Computed values

DFT-r2SCAN predicts that Sn5Co6Sm3 (space group Immm) has a mean Sm Bader volume of 18.9 Å3, a mean Co Bader volume of 14.9 Å3 and a mean Sn Bader volume of 24.2 Å3.
r2SCAN+U gives NpHgRb2Br6 (space group R3) a centroid of the occupied Np 5f PDOS (E_VBM = 0) of -1.61 eV, an occupation n_4p per Br atom of 5.4 and a centroid of the occupied Br 4p PDOS (E_VBM = 0) of -1.88 eV.
DFT-r2SCAN predicts that Ti2CeO6 (space group C2/c) has an elastic constant C11 of 210 GPa, an elastic constant C12 of 73.6 GPa, an elastic constant C13 of 134 GPa, an elastic constant C22 of 225 GPa, an elastic constant C23 of 145 GPa and an elastic constant C33 of 282 GPa.
r2SCAN+rVV10 gives AlBa2SbTe5 (space group Pnma) a Ba-site Vzz of -1.68 ×10²¹ V/m², an asymmetry parameter η of the Ba EFG tensor of 0.77, a magnitude of the Ba quadrupole coupling constant of 9.59 MHz, a position of the highest-frequency peak in the barium NQR spectrum of 5.24 MHz, an Al-site Vzz of -1.00 ×10²¹ V/m² and an asymmetry parameter η of the Al EFG tensor of 0.80.